Simulation summary

tetragonal Ba4Sc2TaSnO12 [I4/mmm]
functional: vdW-DF3-opt1
remark: doubtful: it includes the strain energy of another functional's geometry
excess enthalpy over a mechanical mixture of P4/mmm Ba2ScSnO6 and P4/mmm Ba2ScTaO6: -17.84 meV per atom